Computed values

tetragonal Ba2RhPd3Bi4 in P-4m2, No. 115 by r2SCAN+rVV10 → nearest neighbours (Pd–Bi) 2.75 Å, nearest neighbours (Rh–Bi) 2.75 Å, nearest neighbours (Ba–Rh) 3.59 Å
monoclinic silver chromite in P2/c, No. 13 by r2SCAN+U → nearest neighbours (Cr–O) 1.99 Å, nearest neighbours (Ag–O) 2.10 Å
trigonal LaAuZnAs2 in P3m1, No. 156 by r2SCAN → nearest neighbours (Au–As) 2.55 Å, nearest neighbours (Zn–As) 2.55 Å, nearest neighbours (La–As) 3.07 Å
monoclinic bismuth sulfate in C2/c, No. 15 by r2SCAN → nearest neighbours (S–O) 1.47 Å, nearest neighbours (Bi–O) 2.25 Å